| Crystal | System | Theory | Remark | Shortest bond from adsorbate C to surface Ta [Å] | Shortest bond from adsorbate Ru to surface Ta [Å] | Shortest bond from adsorbate H to surface Ta [Å] | Largest Δr(Ru–C) upon adsorption [Å] | Largest C-C bond length change, adsorbed minus free molecule [Å] | Largest Δr(C–H) upon adsorption [Å] |
|---|---|---|---|---|---|---|---|---|---|
| (benzene)(1,3-cyclohexadiene)ruthenium adsorbed on bare θ-TaN(0001), ending in Ta | coverage 1.12 per nm², intact | r2SCAN+rVV10 | the program warned about an electronic state; partly dissociated, with a bond stretched by over 18%; the surface is metastable, as it has a lower form | 2.23 | 2.62 | 2.00 | 0.749 | 0.099 | 0.092 |